First-principles data

Within PBEsol, a neutral Ca-on-In antisite defect (5-fold site) in GaIn3Zn4Ca2 (space group P-4m2) (30 atoms/cell) is found to have a density of states within about 0.4 eV of the Fermi energy of 0.355 states/eV per atom.
Within N12, Al3CuY3 (space group P-1) is found to have a density of states within about 0.4 eV of the Fermi energy of 0.865 states/eV per atom.
Within rMS-RPBEl, a Hf substitutional on Sc in Zn4ScCa (space group F-43m) (substituted fraction x = 1/4) is found to have a density of states within about 0.4 eV of the Fermi energy of 0.560 states/eV per atom.
V3Te2 (space group I4/mmm) was studied in rVV10, where its density of states within about 0.4 eV of the Fermi energy equals 0.756 states/eV per atom.
A Zr substitutional on Nb in GaZn3Nb2 (space group R-3m) (substituted fraction x = 1/8) was studied in r2SCAN+SOC, where its density of states within about 0.4 eV of the Fermi energy equals 0.437 states/eV per atom.
Within HISS, Ti3ZrC2 (space group P-3m1) is found to have a density of states within about 0.4 eV of the Fermi energy of 0.491 states/eV per atom.
A B substitutional on C in Sn2Si7C (space group R3m) (substituted fraction x = 1/4) was studied in r2SCAN+SOC, where its density of states within about 0.4 eV of the Fermi energy equals 0.073 states/eV per atom.
Within r2SCAN+rVV10, Fe2PtNi (space group I4/mmm) is found to have a density of states within about 0.4 eV of the Fermi energy of 0.592 states/eV per atom, a spin polarization around the Fermi energy of -57.99 % and a highest spin moment of any atom of 3.130 μB.
A Ta substitutional on Mo in MoNbSi2C4 (space group P3m1) (substituted fraction x = 1/4) was studied in PBEsol, where its density of states within about 0.4 eV of the Fermi energy equals 0.409 states/eV per atom.
Sb substituting for Ge (site 1 of 4) in Ge4Si5C3 (space group P3m1) (1 in 12) was studied in r2SCAN, where its density of states within about 0.4 eV of the Fermi energy equals 0.117 states/eV per atom.
Within r2SCAN, Pd8Mg6SbAs (space group P2/m) is found to have a density of states within about 0.4 eV of the Fermi energy of 0.316 states/eV per atom and an energy of mixing ΔE_mix (reference states: Mg3Pd4Sb and Mg3Pd4As, both in space group R-3m) of 1.765 meV per atom.
A neutral Au-on-Ag antisite defect in Zn4Ag4Au5 (space group P-1) (26 atoms/cell) was studied in PBEsol (remark: doubtful), where its density of states within about 0.4 eV of the Fermi energy equals 0.302 states/eV per atom.